At the EV93 level, Mn substituting for Ti in B2 TiRu (Pm-3m) (6.25% Mn) shows a density of states N(E) averaged over approximately EF ± 0.4 eV of 0.343 states/eV per atom, a spin polarization ratio near the Fermi energy of 21.87 %, a net spin magnetisation per cell of 4.254 μB and a largest single-site spin moment (m_max) of 3.655 μB.
According to r²SCAN, neutral interstitial palladium in monoclinic Pd3PtTe8 (C2/m) (36-atom cell) has a density of states N(E) averaged over approximately EF ± 0.4 eV of 0.446 states/eV per atom.
According to optB88-vdW, tetragonal Al2Ir2MnNiTi2 (P-4m2) has a density of states N(E) averaged over approximately EF ± 0.4 eV of 0.476 states/eV per atom.
At the WC level, La substituting for Sr in Ba2SrGe6 (Immm) (1 in 4) shows a density of states N(E) averaged over approximately EF ± 0.4 eV of 0.283 states/eV per atom.
According to r²SCAN+rVV10, trigonal BaFeO9Sn2Sr2 (P-3m1) has a density of states N(E) averaged over approximately EF ± 0.4 eV of 0.092 states/eV per atom, a spin polarization ratio near the Fermi energy of 97.93 % and a largest single-site spin moment (m_max) of 3.435 μB.
At the HSE level, MgY2Pd3Al4 (P-4m2) shows a density of states N(E) averaged over approximately EF ± 0.4 eV of 0.470 states/eV per atom.
According to HSE12s, titanium on the zirconium site (6-fold site) in monoclinic FeSb5Zr10 (C2) (1 in 20) has a density of states N(E) averaged over approximately EF ± 0.4 eV of 0.540 states/eV per atom and a largest single-site spin moment (m_max) of 3.454 μB.
At the HSE level, a neutral calcium-site vacancy in cubic CaCuLaPd (F-43m) (32-atom cell) shows a density of states N(E) averaged over approximately EF ± 0.4 eV of 0.562 states/eV per atom.
At the TASK level, silicon on the niobium site in trigonal NbS (P3m1) (1 in 18) shows a density of states N(E) averaged over approximately EF ± 0.4 eV of 0.547 states/eV per atom.
According to SG4, Ge4Si3C (Cm) has a density of states N(E) averaged over approximately EF ± 0.4 eV of 0.087 states/eV per atom.
According to OFR2, a neutral carbon-site vacancy in rhombohedral CeC3O6H3 (R3m) (26-atom cell) has a density of states N(E) averaged over approximately EF ± 0.4 eV of 0.022 states/eV per atom, a net spin magnetisation per cell of 0.000 μB and a largest single-site spin moment (m_max) of 0.000 μB.
According to HSEsol, Nb substituting for Cr in CrPt6In (P4/mmm) (1 in 4) has a density of states N(E) averaged over approximately EF ± 0.4 eV of 0.527 states/eV per atom, a spin polarization ratio near the Fermi energy of 13.48 %, a net spin magnetisation per cell of 10.55 μB and a largest single-site spin moment (m_max) of 3.378 μB.
According to BEEF-vdW, rhombohedral HgLaPd3Rh (R3m) has a density of states N(E) averaged over approximately EF ± 0.4 eV of 0.818 states/eV per atom and a mixing energy relative to LaPd4Hg and LaRh4Hg in the F-43m structure of 30.42 meV atom⁻¹.
According to optB88-vdW, a neutral Zr vacancy (9-fold site) in ZrRuSi (Cc) (36-atom cell) has a density of states N(E) averaged over approximately EF ± 0.4 eV of 0.437 states/eV per atom.
According to r²SCAN, copper on the chromium site in rhombohedral CrHf2Mo3 (R-3m) (1 in 4) has a density of states N(E) averaged over approximately EF ± 0.4 eV of 0.702 states/eV per atom.
According to mTASK, Hf substituting for Nb in Nb8Fe2PdSb4 (C2) (1 in 16) has a density of states N(E) averaged over approximately EF ± 0.4 eV of 0.617 states/eV per atom.
According to DFT-LDA, NiIn2 (Fddd) has a density of states N(E) averaged over approximately EF ± 0.4 eV of 0.457 states/eV per atom.
At the r²SCAN+D3(BJ)-ATM level, a neutral barium-site vacancy (site 2 of 2) in trigonal Ba3Hf2MoO9 (P-3m1) (30-atom cell) shows a density of states N(E) averaged over approximately EF ± 0.4 eV of 0.216 states/eV per atom, a spin polarization ratio near the Fermi energy of 76.03 %, a net spin magnetisation per cell of 1.998 μB and a largest single-site spin moment (m_max) of 0.956 μB.
At the r²SCAN level, a neutral Ta vacancy in Mg3TaIr4 (P4/mmm) (32-atom cell) shows a density of states N(E) averaged over approximately EF ± 0.4 eV of 0.406 states/eV per atom.
According to rev-vdW-DF2, platinum on the copper site in rhombohedral CuRu3Ta2Ti2 (R3m) (1 in 4) has a density of states N(E) averaged over approximately EF ± 0.4 eV of 0.823 states/eV per atom.
According to r²SCAN+SOC, cadmium on the gold site (site 1 of 3) in orthorhombic AgAu5Pd2 (Pbam) (1 in 20) has a density of states N(E) averaged over approximately EF ± 0.4 eV of 0.310 states/eV per atom.
At the SCAN level, tetragonal Au3GaSr (P4/nmm) shows a density of states N(E) averaged over approximately EF ± 0.4 eV of 0.306 states/eV per atom.
According to r²SCAN, tetragonal Al8Hf2Ir (P4/mmm) has a density of states N(E) averaged over approximately EF ± 0.4 eV of 0.338 states/eV per atom.
According to r²SCAN, trigonal PtSe8SnTa2 (P3m1) has a density of states N(E) averaged over approximately EF ± 0.4 eV of 0.311 states/eV per atom.
According to r²SCAN+rVV10+SOC, a (001)-oriented surface of cubic BiZr (P2_13) (8.6 Å film) has a density of states N(E) averaged over approximately EF ± 0.4 eV of 0.608 states/eV per atom.
At the GGA-PBEsol level, FeAgPd5Cu2 (Fmm2) shows a density of states N(E) averaged over approximately EF ± 0.4 eV of 0.689 states/eV per atom, a spin polarization ratio near the Fermi energy of -37.06 %, a largest single-site spin moment (m_max) of 3.222 μB and a mixing energy relative to FePd6Cu2 and FeAg6Cu2 in the Fmmm structure of -9.802 meV atom⁻¹.
At the GGA-PBEsol level, Mn3CrGa2 (Amm2) shows a density of states N(E) averaged over approximately EF ± 0.4 eV of 0.846 states/eV per atom and a mixing energy relative to Mn2Ga and Cr2Ga in the I4/mmm structure of -14.95 meV atom⁻¹.
According to vdW-DF2, neutral interstitial indium in tetragonal InLa14Sn (P4/mmm) (32-atom cell) has a density of states N(E) averaged over approximately EF ± 0.4 eV of 1.444 states/eV per atom.
At the BEEF-vdW level, a neutral boron interstitial in tetragonal CoPt14V (P4/mmm) (32-atom cell) shows a density of states N(E) averaged over approximately EF ± 0.4 eV of 1.143 states/eV per atom, a spin polarization ratio near the Fermi energy of -7.33 %, a net spin magnetisation per cell of 7.091 μB and a largest single-site spin moment (m_max) of 2.069 μB.
At the HSE level, trigonal Co7Ge3Si (P3m1) shows a density of states N(E) averaged over approximately EF ± 0.4 eV of 0.244 states/eV per atom, a spin polarization ratio near the Fermi energy of -6.82 % and a largest single-site spin moment (m_max) of 1.993 μB.
At the HSE level, neutral interstitial magnesium in cubic AuMg3N (Pm-3m) (40-atom cell) (remark: doubtful) shows a density of states N(E) averaged over approximately EF ± 0.4 eV of 0.262 states/eV per atom.
At the MS-PBEl level, cubic InNi3 (Pm-3m) shows a density of states N(E) averaged over approximately EF ± 0.4 eV of 0.679 states/eV per atom, a spin polarization ratio near the Fermi energy of -47.98 % and a largest single-site spin moment (m_max) of 0.372 μB.